orthorhombic Ag₆LaSr₅ (Immm, orthorhombic) / DFT-r2SCAN / plasma frequency ω_p 3.97 eV / √⟨v_F²⟩ 4.94 ×10⁵ m/s / ρ·λ 16.3 ×10⁻¹⁶ Ω m² / minimum plasma energy ħω_p 3.54 eV / highest plasma frequency ω_p in any direction 4.17 eV / figure of merit ρλ along the optimal transport axis 14.6 ×10⁻¹⁶ Ω m²